Task: estimate the HSE06-D3(BJ)//r2SCAN+rVV10 with a ωB97M-V cluster correction result for the etch step (*CH2)SiF2(CH3) + HF(g) + NH3(g) → *CH3 + NH3(g) + SiF3(CH3)(g) (HF breaking the last Si-C back bond, with NH3 as the proton's relay) on α-cristobalite SiO2(101) with 4.9 single silanols per nm² (1.63 nm² cell) (remark: not checked against measurements; a proton is already shared or passed in the adsorbed state).
Answer: co-adsorption energy of both molecules before reaction (negative if bound) -1.59 eV

Task: estimate the HISS result for Mo on Ge's site in rutile GeO2 in P42/mnm (net spin 0 μB at charge +2 and 1 μB at charge +1) (remark: such values missed their lab check).
Answer: vertical emission energy if radiative (electron capture at charge +2) 2.79 eV, vertical photoionization energy (electron release from charge +1) 4.98 eV, vertical emission energy if radiative (hole capture at charge +1) 0.06 eV and vertical photoionization energy (hole release from charge +2) 2.25 eV